DFT results

crystal & symmetry & system & functional & remark & result \\
\hline
pristine (110) facet of rutile-type TiO2 & - & surface O atom (bonded to 2 Ti, and to Si of the adsorbate; 0.1 Å above the adsorbate-free surface's top heavy atom) beside the adsorbed product of the step SiMe3(NMe2) → SiMe3* + NMe2*, adsorption density 0.87 nm⁻² & r2SCAN+rVV10 & the product may have lower forms & internuclear distance of the oxygen-titanium bond 2.04 angstrom; distance from surface O to the bonded Si atom of the adsorbate 1.69 angstrom \\
reaction Ru(CH2CHCHCH2)(PhEt)* → Ru(CH2CHCHCH2)* + PhEt* on Ru(0001) precovered with 0.6 PhEt per nm² & - & 1.59 nm² cell, PhEt: ethylbenzene & rev-vdW-DF2 & this method missed its lab check on clean surfaces' barriers & forward activation barrier from the adsorbed reactant 0.19 eV; transition-state level on the energy profile, with the gas-phase reactant as zero -2.60 eV \\
an O vacancy near the interface of amorphous SiO2 on amorphous InGaZnO4 (model 2) & - & 6.6 Å into the amorphous InGaZnO4 from interface 1, at a site bonded to 3 Ga + 1 In & hybrid DFT (HSE06) & one site in one model; this method missed its lab check & Fermi-contact term A_iso for Ga-69, atom of highest spin density, q = +1 1274.6 MHz \\
zinc-blende InP & F-43m & Sn on In's site, charge +1, atom: P with 1 Sn at 2.53 Å and 3 In at 2.60 Å, 2.5 Å from the defect & PBEsol ΔSCF on r2SCAN geometries & such values missed their lab check, which had only other elements; one k-point can split like atoms by about 0.3 eV & binding-energy shift of the P 2p photoemission peak from its position in the defect-free material 0.54 eV \\
gaseous BCl & - & name: boron monochloride & r2SCAN-D4//ωB97X-D3(BJ) & not checked against measurements; more diffuse functions might bind the anion more; the ion is at best metastable & adiabatic electron affinity EA_ad 0.20 eV; E(neutral) − E(anion) at the anion's equilibrium geometry 0.39 eV \\
Σ3 (33-1)/(1 1 13)[1-10] asymmetric tilt grain boundary in fcc Al & - & - & RPBE & the same calculation in r2SCAN missed its lab check; a lower structure may exist & grain boundary energy 0.319 J/m² \\
Si(001)-(2×1) with all other surface sites capped by H & - & reaction C2H2(g) → C2H2* (addition to dangling bonds; one C atom bonds to each site) at the two atoms of one dimer (bare Ge and bare Ge), A = 2.36 nm² per surface cell & transition-state theory on ωB97M-V//r2SCAN+rVV10 & r2SCAN+rVV10 missed its lab check on barriers & lg(k/s⁻¹), adsorbed state → TS, at 800 °C 9.8; lg(k/s⁻¹), adsorbed state → TS, at 1000 °C 10.1 \\
(Al, F)-codoped HfO2 in the antipolar Pbca structure (3.12% cation and 1.56% anion substitution, respectively) & - & unstressed, disorder represented by a single Hf31AlO63F quasirandom cell & HSE06 on r2SCAN+rVV10 geometries & not checked against measurements & computed bandgap energy (counting any defect levels) 5.97 eV \\
hexagonal LuRh3B2 & P6/mmm & relaxed using the r2SCAN functional & HSE06 + Boltzmann transport with a constant mean free path & not checked against measurements & transverse orbital magnetoresistance Δρ/ρ at Bλ = 100 T nm (averaged over three axes) 1.7 %; transverse orbital magnetoresistance Δρ/ρ at Bλ = 1000 T nm (averaged over three axes) 47 %; ordinary (orbital) longitudinal magnetoresistance averaged over three axes at a field–mean-free-path product of 100 T nm 0.87 %; ordinary (orbital) longitudinal magnetoresistance averaged over three axes at a field–mean-free-path product of 1000 T nm 15 % \\
InGaZnO4 quenched into the amorphous state at 270 K ps⁻¹ & - & O atom (bonded to 3 In and 1 Ga; 3.98 Å from the defect) at an O vacancy (charge +2; the missing O was bonded to 2 In and 2 Zn; nearest metals In at 2.2 Å, In at 2.4 Å, Zn at 2.7 Å, Zn at 2.9 Å and Zn at 3.1 Å) & DFT (r2SCAN) & not checked against measurements; a learned potential made the glass; without the cell's charged background, about 0.2 eV higher per unit of positive charge; with the core hole its sign may differ & initial-state O 1s core-level shift (CLS) from the mean O binding energy in the defect-free film 0.51 eV; O 1s binding energy shift in the initial-state approximation, relative to the same atom without the defect 0.08 eV \\
cubic carbon & Fd-3m & B_i, neutral charge state, 1 unpaired electron, defect concentration 1 × 10²⁰ cm⁻³ & PBEsol (partly with r2SCAN force constants) + T-matrix and Boltzmann transport & the same calculation in r2SCAN missed its lab check; leaves out scattering by the defect's spin or reorientation; from a small supercell, whose images affect the defect strongly & phonon thermal conductivity at 200 K 1220 W/(m·K); phonon thermal conductivity at 400 K 510 W/(m·K); phonon thermal conductivity at 600 K 420 W/(m·K) \\
an isolated pair of neutral Li and Sr atoms & - & lowest electronic state found, relative to the separate atoms & scalar-relativistic MP2 & not checked against measurements & interaction energy ΔE_int at 0.1 Å 7940.9 eV; interaction energy ΔE_int at 0.125 Å 5504.6 eV; interaction energy ΔE_int at 0.15 Å 3985.2 eV; interaction energy ΔE_int at 0.2 Å 2299.0 eV; interaction energy ΔE_int at 0.25 Å 1471.6 eV; interaction energy ΔE_int at 0.3 Å 1017.5 eV \\
RuH(PF3)4(a) → RuH(PF3)3(a) + PF3(a) on the (110) face of CsCl-prototype RuSi terminated by both Ru and Si & - & - & optB88-vdW//rev-vdW-DF2 & this method puts whole depositions too far uphill & energy change of the surface reaction, each species adsorbed on its own -2.19 eV \\
magnesium aluminate spinel & - & B_Al & r2SCAN with HSE06 band edges + a polaron self-interaction correction & - & ZPL of the conduction-band-to-defect transition (initial charge state +1) 5.12 eV; d_FC (electron capture, initial charge state +1) 1.31 eV; average phonon energy for electron capture in charge state +1 79 meV; Huang–Rhys factor (lower bound) for electron capture in the +1 charge state 16.6; configuration-coordinate crossing-point barrier for electron capture by the +1 charge state 2.77 eV; free-to-bound emission linewidth at room temperature (electron capture in charge state +1) 0.79 eV \\
c-boron nitride & - & copper replacing boron, lowest formation energy configuration for each q & DD-r2SCAN & not checked against measurements & relaxation volume for q = -2, E_F at the VBM 10.2 Å^3; relaxation volume in charge state -2 with the Fermi level at the conduction band minimum 9.0 Å^3; strain derivative of the defect formation energy, dE_f/dε, for biaxial tension in the (001) plane, q = -2, E_F at the VBM -410 meV/%; strain derivative of the defect formation energy under uniaxial tension along [110], charge state -2, Fermi level at the VBM -207 meV/% \\
bare Co(0001) & - & reaction [C2H5O]* + HfCl4 → Cl* + [C2H5O]HfCl3 at a full inhibitor layer of ethanol (bound by EtOH → C2H5O* + ½ H2; 5.4 per nm²), less one molecule per cell,, 1.47 nm² cell & optB88-vdW//r2SCAN+rVV10 & not checked against measurements; the reference layer relaxed to a lower form; the top may be a constrained point on the way into the layer & transition-state energy relative to the separated reactants -0.08 eV \\
amorphous WSi2 with one W atom replaced by Ti & - & mean value over the sites sampled & DFT (r2SCAN) & not checked against measurements; a learned potential made the glass; sites were chosen for an easy hop of the host's atom & binding energy with an adjacent tungsten vacancy, positive when binding is favorable -0.23 eV; E_m into a neighbouring V_W 1.27 eV; relative activation energy for vacancy hopping vs W (barrier difference less binding) -0.86 eV \\
In-Ga-Zn oxide (amorphous, 1:2:1 metal atomic ratio) & - & H atom (of a hydroxyl; nearest O at 0.978 and 2.04 Å; its O has Ga at 2.07 Å (which has 5 O), In at 2.23 Å (6 O), In at 2.25 Å (5 O)) at interstitial H (charge +1; as a hydroxyl; nearest metals Ga at 2.5 Å, In at 2.7 Å, Zn at 2.7 Å, In at 2.9 Å and Ga at 2.9 Å) & DFT (r2SCAN) & such values missed their lab check, which had only other elements; a learned potential made the glass & electric quadrupole coupling constant C_Q of the ²H nucleus 0.257 MHz; quadrupole asymmetry parameter η 0.05 \\
SiMe3(NMe2) adsorbed on α-quartz SiO2(0001) with 9.7 geminal silanols per nm² & - & associative (non-dissociative) adsorption at 0.70 nm⁻² & r2SCAN+rVV10 & - & slab deformation energy 0.56 eV; deformation energy of the adsorbate 0.06 eV; interaction term of the adsorption energy, with adsorbate and surface in their deformed geometries -1.43 eV; nonlocal dispersion contribution to the adsorption energy -0.35 eV \\
tetragonal Mg2Ir5ZnB2 & P4/mbm & relaxed using the r2SCAN functional & LAK + Boltzmann transport with a constant relaxation time & the same calculation in r2SCAN missed its lab check on Hall coefficients for a constant mean free path; a component's sign depends on the scattering that is assumed; so anisotropic that a polycrystal's value can lie far from the mean & ordinary R_H at 295 K (H ∥ a, low-field limit, negative if electron-like) 1.31 ×10⁻¹⁰ m³/C; normal Hall coefficient at 295 K in a weak magnetic field parallel to c (negative for n-type conduction) 0.811 ×10⁻¹⁰ m³/C; ordinary ⟨R_H⟩ (295 K, B → 0, orientation average) 1.15 ×10⁻¹⁰ m³/C \\
self-trapped holes (a peroxide at charge +2) in amorphous In-Ga-Zn oxide (In:Ga:Zn = 3:1:2) & - & on atoms within a few Å of an O site at the top of the valence band, originally bonded to Zn at 1.96 Å, In at 2.05 Å, In at 2.07 Å, Fermi level at the conduction band minimum, against the perfect film & DD-PBE0 & a learned potential made the glass; not checked against measurements, and a related check on crystals missed; one site in one model & defect formation energy, q = +2 3.43 eV \\
*TiI4 + *AlH2 → *AlH2I + *TiI3 on Al-terminated Al3Ti(110) & - & - & rev-vdW-DF2 & this method missed its lab check & activation energy relative to the separately adsorbed reactants 0.24 eV \\
tetragonal tantalum phosphide & I4_1md & isolated 0.57 nm thick (001) slab, asymmetric slab of 4 atomic layers, Ta-terminated top surface & PBEsol on rescaled r2SCAN geometries & this method missed its lab check on elements' work functions & average work function of the top and bottom surfaces 4.76 eV \\
pair of neutral Cs and Hf atoms in vacuum & - & most stable electronic state found, E = 0 for the dissociated atoms & scalar-relativistic Hartree-Fock & not checked against measurements & interaction energy ΔE_int at 0.4 Å 8458.1 eV; interaction energy ΔE_int at 0.45 Å 5835.1 eV; interaction energy ΔE_int at 0.5 Å 4161.3 eV; interaction energy ΔE_int at 0.6 Å 2279.3 eV; interaction energy ΔE_int at 0.7 Å 1309.9 eV; interaction energy ΔE_int at 0.8 Å 782.4 eV \\